Na2Li2B2O5 (Cmcm) by r2SCAN -> electronic part of the relative permittivity (ε<sub>el</sub>) 2.44, ionic permittivity 3.93, refractive index 1.56, birefringence 0.094, normal-incidence reflectivity from ε<sub>∞</sub> 0.048, electronic polarizability 8.44 Å³ per formula unit
BaGa<sub>4</sub>O<sub>7</sub> (P6<sub>3</sub>/m), T = 600 K by r2SCAN -> phonon frequency below which 50% of the heat is carried for a grain size of 100 nm 71 cm^-1, phonon frequency below which 90% of the heat is carried for a grain size of 100 nm 274 cm^-1